Calculated properties

* Ca<sub>2</sub>VWO<sub>6</sub> (I4/m): HSE06 hybrid DFT highest V on-site moment magnitude within atom-centered spheres 1.47 Bohr magnetons, highest W on-site moment magnitude within atom-centered spheres 0.39 Bohr magnetons